Computed values

## monoclinic Pb3O(OH)2I2 [C2/m, no. 12]
DFT-r2SCAN results
electrons per atom (filled shells, Pb 6s): 1.9
band centre from the valence band top (filled shells, Pb 6s): -6.05 eV
electrons per atom (filled shells, Pb 6p): 1.2
band centre from the valence band top (filled shells, Pb 6p): -2.80 eV
electrons per atom (filled shells, O 2p): 4.9
band centre from the valence band top (filled shells, O 2p): -3.23 eV

## monoclinic C4H8Cl4N3O2P3 [Cc, no. 9]
r²SCAN+rVV10 results
distance to the next valence band: 0.00 eV

## tetragonal Mn2PdPt [I4/mmm, no. 139]
DFT-r2SCAN results
states at the Fermi level per eV per atom of its element (Mn 3d): 0.048
states at the Fermi level per eV per atom of its element (Pd 4d): 0.029
states at the Fermi level per eV per atom of its element (Pt 5d): 0.032

## RbPBr3 [P-1]
r²SCAN+rVV10 shifted to the HSE06 gap results
onset of direct absorption at 1 per μm: 3.47 eV
theoretical onset above band gap: 0.21 eV
onset of direct absorption at 10 per μm: 3.64 eV
direct absorption at 589 nm: 0.00 per μm
efficiency of an ideal solar cell 0.5 μm thick by direct absorption: 1.3 %

## CrV2Te6 [C2/m]
r²SCAN+rVV10 results
resistivity times mean free path along worst axis: 63.7 ×10⁻¹⁶ Ω m²
spin polarisation of current: -41 %

## tetragonal Ba2La4Sb3O2 [I4/mmm, no. 139]
r²SCAN+rVV10 results
elastic constant (C11): 104 GPa
elastic constant (C12): 49.9 GPa
elastic constant (C13): 28.3 GPa
elastic constant (C33): 88.7 GPa
elastic constant (C44): 23.8 GPa
elastic constant (C66): 40.1 GPa

## trigonal CsAgPtBr6 [P312, no. 149]
r²SCAN+rVV10 results
electron density of states mass: 8.2 m_e
effective density of conduction states at 300 K: 5.9e+20 per cm³
distance to the next conduction band: 0.05 eV
hole mass: 12 m_e
hole density of states mass: 12 m_e
effective density of valence states at 300 K: 9.9e+20 per cm³

## Zn2MoO4(TeO3) [P21]
DFT-r2SCAN results
field gradient Vzz (Mo): 3.74 ×10²¹ V/m²
field gradient's asymmetry (Mo): 0.97
quadrupole coupling size (Mo): 1.99 MHz
highest NQR line (Mo): 0.529 MHz
field gradient Vzz (Te): -47.5 ×10²¹ V/m²
field gradient's asymmetry (Te): 0.10

## rhombohedral K2BaBe2H8 [R-3m, no. 166]
DFT-r2SCAN results
quadrupole coupling size (Ba): 32.3 MHz
highest NQR line (Ba): 16.2 MHz
field gradient Vzz (Be): 0.072 ×10²¹ V/m²
field gradient's asymmetry (Be): 0.00
quadrupole coupling size (Be): 0.092 MHz
highest NQR line (Be): 0.046 MHz

## monoclinic Na2Ca3PaTe6 [C2/m, no. 12]
r²SCAN+rVV10 results
field gradient Vzz (Na): 0.059 ×10²¹ V/m²
field gradient's asymmetry (Na): 0.40
quadrupole coupling size (Na): 0.149 MHz
highest NQR line (Na): 0.076 MHz

## Li2PdP4O12 [P-1]
DFT-r2SCAN results
electron density of states mass: 21 m_e
effective density of conduction states at 300 K: 2.4e+21 per cm³
distance to the next conduction band: 2.83 eV
hole mass: 11 m_e
hole density of states mass: 11 m_e
effective density of valence states at 300 K: 9.3e+20 per cm³

## cubic La21Fe8C12Sb7 [Fm-3m, no. 225]
DFT-r2SCAN results
log moment slope with log volume: 1.99
hydrostatic bulk modulus: 60.6 GPa